When a free-standing (010) slab, 1.17 nm thick, of NiSi (Pnma, orthorhombic) (7 atomic layers, 300 K, current along [001]) is calculated with DFT (r2SCAN) (remark: not checked against measurements), the conductance per unit width in the ballistic limit is 6.73 G₀/nm, the specific ballistic conductance G_b/A is 0.446 ×10¹⁵ S/m², the ballistic conductance per unit area relative to bulk is 0.888 and the conductivity relative to bulk at the same constant relaxation time is 0.582.
We ran rev-vdW-DF2 on adsorbed AlClI₂ on Al-terminated θ-CuAl₂(001) and found that its zero-point energy change on adsorption (ΔZPE) is 0.01 eV, its net Bader charge of the adsorbate is -1.12 e, its adsorption-induced work function change at a coverage of one adsorbate per 1.46 nm² is 0.64 eV and its highest harmonic vibrational frequency of the adsorbate is 492 1/cm.
We ran PBE0-D3(BJ)//ωB97X-D3(BJ) on the gas-phase dissociative ionization e⁻ + Zr(OEt) → Zr + OEt⁺ (rearranged) + 2 e⁻ (remark: not checked against measurements; an atom's spin-orbit lowering may be too small) and found that its thermochemical reaction threshold ΔE(0 K) is 11.10 eV.
When CH₃CH₂CO* → CH₃CHCO* + H* on Co(0001) is calculated with rev-vdW-DF2 (remark: this method missed its lab check), the energy barrier for the surface reaction from the adsorbed initial state is 0.58 eV.
When N(CH₃)₂(a) + H₂O(a) → HN(CH₃)₂(a) + OH(a) on a Mo(110) surface is calculated with optB88-vdW//rev-vdW-DF2 (remark: not checked against measurements), the reaction energy at infinite separation of the adsorbed species is -0.74 eV.
We ran r2SCAN+rVV10 on wurtzite Al₀.₇₅Sc₀.₂₅N doped with O (6.25% of anion sites), charge-compensated by cation vacancies (2.08% of cation sites) ((0001) film at +1% biaxial strain, one quasi-random Al35Sc12N45O3 cell) (remark: not checked against measurements) and found that its longitudinal sound velocity v_33^D is 9.17 km/s.
When the gas-phase ligand-exchange reaction SiHCl₃ + AlI₃ → SiCl₃I + AlHI₂ is calculated with ωB97X-D3(BJ), the entropy of the singlet transition state relative to the separated reactants at 298 K and 1 bar is -174.6 J/(mol K) and the ZPVE term in the enthalpy barrier for the singlet channel with respect to infinitely separated reactants is 1.9 kJ/mol.
When Pt3Al (P4/mbm) (r2SCAN structure) is calculated with PBEsol + Boltzmann transport with a constant mean free path (remark: not checked against measurements), the transverse orbital magnetoresistance Δρ/ρ at Bλ = 100 T nm (averaged over three axes) is 2.7 %, the transverse orbital magnetoresistance Δρ/ρ at Bλ = 1000 T nm (averaged over three axes) is 57 %, the ordinary (orbital) longitudinal magnetoresistance averaged over three axes at a field–mean-free-path product of 100 T nm is 1.3 % and the ordinary (orbital) longitudinal magnetoresistance averaged over three axes at a field–mean-free-path product of 1000 T nm is 22 %.
We ran CCSD(T)//ωB97X-D3(BJ) on the gas-phase ligand exchange Ni(CH2CHCH2)Cp + Al(CH3)3 → Ni(CH3)Cp + Al(CH2CHCH2)(CH3)2 (remark: not checked against measurements; a large T1 diagnostic) and found that its heat of reaction ΔH at 298 K is 165.1 kJ/mol.
When the reaction O-H* + AlMe2(OiPr) → O-AlMe2* + iPrOH (AlMe2(OiPr) = isopropoxodimethylaluminium) at a full inhibitor layer of acetic acid (bound by AcOH + OH* → C2H3O2* + H2O; 3.4 per nm²), less one molecule per cell, on amorphous SiO2 with 4.1 OH per nm² (1.45 nm² cell) is calculated with optB88-vdW//r2SCAN+rVV10 (remark: not checked against measurements; one patch of a glass that a learned potential made; the slab has a lower form), the E_TS relative to the separated reactants is -1.17 eV, the transition-state energy relative to the adsorbed state is 0.30 eV, the adsorbed-product state energy with respect to the isolated reactants is -2.05 eV and the overall reaction energy, separated reactants to separated products is -0.83 eV.
We ran r2SCAN ΔSCF on r2SCAN+rVV10 geometries on a Si atom (in C3H9Si; bonded to 3 C, and to Al of the surface) of the adsorbed product of the step SiMe3(NMe2) → SiMe3* + NMe2* on clean (111) surface of aluminum (coverage 0.91 per nm²) (remark: its lab check passed, but had no case like this; the product may have lower forms) and found that its Si 2p3/2 BE (vs. E_F, one-point calibration to experiment) is 99.28 eV.
When the reaction Ta(N(CH3)2)* → Ta* + N(CH3)2* on N-terminated ε-TaN(10-11) is calculated with harmonic transition-state theory on optB88-vdW//rev-vdW-DF2 (remark: the same calculation in rev-vdW-DF2 missed its lab check on barriers), the log10(k_f/s⁻¹) at 200 °C is 1.4, the log10(k_f/s⁻¹) at 300 °C is 3.2, the log10(k_f/s⁻¹) at 400 °C is 4.4 and the lg(k_rev/s⁻¹) at 300 °C, site-normalised, unit coverages is 7.1.